Simulation summary

an In vacancy near the interface of Al2O3 on In-terminated InP(001) (9.4 Å into the InP from interface 2, the lower cation-terminated (001) face of InP against Al2O3, at a site bonded to 4 P) was studied in HSE06 (remark: one site in one model; a metastable level; this method missed its lab check), where its -2/-3 CTL relative to the InP VBM equals 1.01 eV, its Ec − E(-2/-3), InP equals 0.31 eV, its ε(-2/-3) − E_VBM, a-Al2O3 equals 2.23 eV and its CTL (-2/-3) depth below the a-Al2O3 CBM equals 3.21 eV.
Within PBEsol, polar orthorhombic HfO2 (space group Pca2_1) with 6.25% of the cations replaced by Si and 6.25% by Sn (no applied stress, one SQS realization with cell contents Hf28Si2Sn2O64) (remark: not checked against measurements; the polar phase is strongly distorted) is found to have a tr(ε∞)/3 of 4.99.
A Zn atom (bonded to 4 O; 3.19 Å from the defect) at interstitial H (charge -1; as H on metal; nearest metals Zn at 1.6 Å, Zn at 2.0 Å, Zn at 3.2 Å, Ga at 3.2 Å and Zn at 3.5 Å) in amorphous Ga-Zn mixed oxide with a molar Ga-to-Zn ratio of 1:1 was studied in HSE06 on r2SCAN geometries (remark: such values missed their lab check; a learned potential made the glass; usually not the lowest form at this charge; the sign means little, as η is near 1), where its ⁶⁷Zn quadrupole coupling constant (C_Q) equals 16.6 MHz.
A La–W defect pair (LaHf–WHf) in HfZrO4 (Pc) (polar orthorhombic phase, alternating Hf/Zr (001) layers, charge state -2, S = 3/2, approximately C1 symmetry) was studied in r2SCAN on HSE06 geometries, where its net unpaired spin on all hafnium atoms combined equals 0.04 electrons, its net unpaired spin on all lanthanum atoms combined equals 0.01 electrons, its net unpaired spin on all oxygen atoms combined equals 0.64 electrons, its net unpaired spin on all tungsten atoms combined equals 2.12 electrons and its net unpaired spin on all zirconium atoms combined equals 0.19 electrons.
Within r2SCAN, a Mg–H defect pair (Mg_B–H_i) in cubic BN (most stable geometry for each charge state) (remark: not checked against measurements) is found to have a relaxation volume of the defect with charge 0 of 12.4 Å³, a slope of the defect formation energy versus biaxial strain in the (001) plane (tensile positive) for charge state 0 of -476 meV/%, a lowest slope of formation energy vs. tensile strain among defect orientations, uniaxial stress along [110], charge 0 of -259 meV/% and a highest slope of formation energy vs. tensile strain among defect orientations, uniaxial stress along [110], charge 0 of -219 meV/%.
Within PBEsol, the band of the antisymmetric N-H stretch of NH2 bonded to Mo (mixed with the antisymmetric N-H stretch of weakly hydrogen-bonded NH2 bonded to Si; one mode per cell) at the reacting site after the step N-MoF5* + NH3 → N-MoF4(NH2)* + HF (earlier: MoF6 binds at N-H and loses F as HF; one surface proton had also moved) on β-Si3N4(0001) with NH2 and NH coverages of 6.0 and 6.0 nm⁻² (cell area 1.5 nm²) (remark: not checked against measurements; the product may have lower forms; rough, from few k-points) is found to have an absolute IR intensity A per cell (E ∥ surface, both directions summed) of 17 km/mol.
Within rev-vdW-DF2, the reaction Ir(acac)3(g) + 3/2 SiH4(g) → Ir(s) + 3/2 SiH3OC(CH3)(CHC(CH3)(O))(g) + 3 C2H4(g) + 3/2 CO2(g) (acac: acetylacetonate) (remark: this method missed its lab check, putting depositions too far uphill) is found to have a ZPE-uncorrected reaction energy (electronic energies only) of 0.48 eV, a Gibbs free energy change at 200 °C for gaseous reactants and products each at 1 bar of -2.55 eV, a Gibbs free energy change at 300 °C for gaseous reactants and products each at 1 bar of -3.15 eV and a Gibbs free energy change at 400 °C for gaseous reactants and products each at 1 bar of -3.74 eV.
Within HSE06 on r2SCAN geometries, an O atom (bonded to 1 In and 3 Zn; 3.59 Å from the defect) at interstitial H (charge +1; as a hydroxyl; nearest metals Zn at 2.5 Å, Zn at 2.5 Å, In at 2.7 Å, In at 3.0 Å and In at 3.0 Å) in amorphous In-Zn mixed oxide with a molar In-to-Zn ratio of 1:1 (remark: such values missed their lab check; a learned potential made the glass) is found to have a ¹⁷O quadrupolar coupling constant C_Q of 2.36 MHz.
A C atom (bonded to H and 2 C; one of 5 alike) of intact adsorbed aniline on (001)-oriented anatase TiO2 after surface hydroxylation (4.7 × 10¹⁴ terminal OH groups/cm²) (coverage = 0.78/nm2) was studied in r2SCAN on r2SCAN+rVV10 geometries (remark: the real surface's full reconstruction is left out), where its ground-state Bader charge of C equals -0.11 e, its Bader atomic charge q(C) in the core-hole final state, hole charge counted equals -1.25 e, its change in adsorbate Bader electron population from the ground state to the core-hole state (overestimates electron transfer) equals 0.12 and its max–min spread in initial-state C 1s chemical shifts among like atoms equals 0.16 eV.
An Al–Ge defect pair (AlSi–GeSi) in α-quartz SiO2 (P3_221) (total magnetization (μB): 2 for q = +1, 1 for q = 0, metastable minimum for q = +1) was studied in HSE06 + one-dimensional multiphonon theory (remark: the pair isn't bound at some charges; from an extrapolated curve; such values missed their lab check badly, and real capture can be far faster), where its direct non-radiative multiphonon capture cross-section for holes at room temperature, defect initially in charge state 0 equals 4e-17 cm², its direct non-radiative multiphonon capture cross-section for holes at 150 K, defect initially in charge state 0 equals 2.7e-18 cm², its direct non-radiative multiphonon capture cross-section for holes at 450 K, defect initially in charge state 0 equals 1.4e-16 cm², its nonradiative hole capture coefficient at room temperature, direct multiphonon emission, for a centre initially in charge state 0 equals 2.3e-10 cm³/s and its Ea(σp) near 300 K, q = 0 before capture equals 0.09 eV.
the Zn_2 cluster on the clean wurtzite ZnO(10-10) surface (most favorable adsorption geometry found, cluster unreacted with the surface) was studied in PBEsol (remark: the same calculation in r2SCAN+rVV10 missed its lab check), where its −E_form per atom of the adsorbed cluster, relative to isolated adatoms (positive = stable) equals -0.05 eV, its energy cost of splitting off one atom as an isolated adatom equals -0.10 eV, its per-atom energy with the bulk metal as zero equals 0.73 eV and its per-atom atomization energy of the supported cluster, to free atoms and the bare surface equals 0.86 eV.
A Ga–O defect pair (GaAs–OAs) in zinc-blende GaAs (F-43m) (charge +1, C1 symmetry, local vibrational mode: the highest of 2) was studied in r2SCAN (remark: the ground state's spin is unsure; the cell may be too small), where its fraction of the mode's kinetic energy localized on the defect's O atom equals 0.92, its kinetic energy distribution (KED) fraction for one gallium atom 1.98 Å from the defect's oxygen equals 0.03, its kinetic energy distribution (KED) fraction for one gallium atom 1.99 Å from the defect's oxygen equals 0.03 and its displacement angle θ relative to ⟨110⟩ (defect O) equals 20 degrees.
O transfer to the surface (WO2Cl2* → WOCl2* + O*) on the Si-terminated (112) slab of tetragonal WSi2 with a preadsorbed Cl layer of 8.0 atoms nm⁻² (surface cell area 1.24 nm²) was studied in RPBE//rev-vdW-DF2 (remark: the surface itself rearranges; the layer rearranges into a higher form than its reference, and a lower one may exist; an adsorbed state may be short-lived; the layer has a lower arrangement that the search missed; may include a further rebuilding of the surface; the reactant is unbound in this method, so this means little), where its ETS − EIS, with the adsorbed reactant as initial state equals 0.68 eV.
the gas-phase protolysis GeH(NH2)3 + NH3 → Ge(NH2)4 + H2 was studied in transition-state theory with Eckart tunneling on CCSD(T)//ωB97X-D3(BJ) (remark: the same calculation in ωB97M-V missed its lab check on rates; its basis overbinds saddles with such heavy atoms, so the barrier is probably too low), where its decadic logarithm of the reaction rate constant in cm³ per molecule per second at 100 °C in the high-pressure limit equals -36.9, its decadic logarithm of the reaction rate constant in cm³ per molecule per second at 200 °C in the high-pressure limit equals -32.2, its decadic logarithm of the reaction rate constant in cm³ per molecule per second at 300 °C in the high-pressure limit equals -29.0 and its decadic logarithm of the reaction rate constant in cm³ per molecule per second at 400 °C in the high-pressure limit equals -26.8.
Within harmonic transition-state theory on RPBE//rev-vdW-DF2, SiH3Cl* → SiH3* + Cl* on Si-terminated C54-TiSi2(111) with 15.4 F/nm² preadsorbed (surface cell area 1.36 nm²) (remark: the surface itself rearranges; the layer rearranges into a lower form than its reference; the layer has a lower arrangement that the search missed; the barrier may be too high, as the path starts above the reactants' lowest state; counts from the reactant's rearranged layer; the top may be too high, as its layer is in a higher form than the reactant's; may include a further rebuilding of the surface) is found to have a log10(kf/s⁻¹) at 200 °C of -20.4, a log10(kf/s⁻¹) at 300 °C of -15.0 and a log10(kf/s⁻¹) at 400 °C of -11.1.
the product complex of the gas-phase ligand exchange Rh(hfac)(CO)2 + SiH2Cl2 → RhH(CO)2 + SiHCl2OC(CF3)(CHC(CF3)(O)) (singlet; hfac: hexafluoroacetylacetonate) was studied in ωB97X-D3(BJ), where its ΔS with respect to the free reactants at 298 K and 1 bar equals -172.7 J/(mol K) and its q_Hirshfeld (first reactant fragment) equals -0.08 e.
A Ga atom (bonded to 4 O at 1.81 to 2.02 Å) in amorphous Ga-Zn mixed oxide with a molar Ga-to-Zn ratio of 5:1 (sample 8, generated by quenching, no defect introduced) was studied in r2SCAN with semicore states (remark: such values missed their lab check; a learned potential made the glass), where its ⁷¹Ga quadrupolar coupling constant C_Q equals 42.4 MHz.
Within optB88-vdW//rev-vdW-DF2, SiClN(CH3)2* → SiN(CH3)2* + Cl* on Co/Si-terminated CoSi2(110) (remark: the same calculation in rev-vdW-DF2 missed its lab check) is found to have an ETS − EIS, with the adsorbed reactant as initial state of 0.38 eV.
Fe on the Hf site (FeHf) in HfSiO4 (I4_1/amd) (q = +1, S = 7/2, approximately C1 symmetry) was studied in PBEsol on HSE06 geometries (remark: not a gapped ground state in this method), where its net unpaired spin on all iron atoms combined equals 4.10 electrons, its net unpaired spin on all hafnium atoms combined equals 0.00 electrons, its net unpaired spin on all oxygen atoms combined equals 2.87 electrons and its net unpaired spin on all silicon atoms combined equals 0.03 electrons.
Within HSE06+D3(BJ), interstitial hydrogen near the interface between amorphous Al2O3 and monolayer WSe2 (0.4 Å deep on the ML WSe2 side of interface 2, +1 charge state bonded to 1 O, -1 charge state bonded to 1 Al) (remark: one site in one model; includes a wider rearrangement of the stack; not converged with the cell's size; its depth differs with its charge; this method missed its lab check) is found to have a trap energy above the valence band of 1L WSe2, +1/-1 transition of 1.56 eV, an E_CBM(monolayer WSe2) − ε(+1/-1) of 0.19 eV, an ε(+1/-1) − E_VBM, a-Al2O3 of 3.75 eV and a CTL (+1/-1) depth below the a-Al2O3 CBM of 1.68 eV.
The band of the skeletal bend at N bonded to two C and two Ru (mixed with the antisymmetric Ru-N stretch of N bonded to two C and two Ru; the 2nd highest in wavenumber of 3 such; one mode per cell) at the reacting site before the step NMe2* → MeN=CH2* + H* (earlier: NMe2 is adsorbed alone) on uncovered (0001) face of ruthenium (cell area 1.0 nm²) was studied in PBEsol (remark: not checked against measurements), where its IR intensity per cell from the dynamic dipole normal to the surface equals 0.0 km/mol.
The band of the O-H stretch of hydrogen-bonded OH bonded to two Hf (the higher in wavenumber of 2 such; one mode per cell) at the reacting site after the step O-HfCl3* + H2O → O-HfCl2(OH)* + HCl (earlier: HfCl4 binds at O-H and loses Cl as HCl) on amorphous HfO2 surface with 6.7 OH groups per nm² (cell area 1.2 nm²) was studied in PBEsol (remark: not checked against measurements; one small patch, and a learned potential made the glass; the product may have lower forms; rough, from few k-points), where its absolute IR intensity A per cell (E ∥ surface, both directions summed) equals 1400 km/mol.
Within r2SCAN with HSE06 band edges, N on O's site in WO3 (P21/c) (on the 4e site with 2 W neighbours at a mean 1.97 Å, in the growth that favours it most, with chemical potentials relative to the elements of -1.03 eV for N and -2.3 eV for O) (remark: an unsure finite-size correction; not checked against measurements) is found to have a defect formation energy ΔHD,q (q = +5, EF = EV) of -6.10 eV.
Within r2SCAN, a Bi–C defect pair (BiSi–CSi) in diamond cubic Si (M_tot = 1 μ_B at q = 0, M_tot = 0 μ_B at q = -1) is found to have a ΔQ (0/-1) of 1.21 amu^½ Å and a ΔR_max between charge states 0 and -1 of 0.21 Å.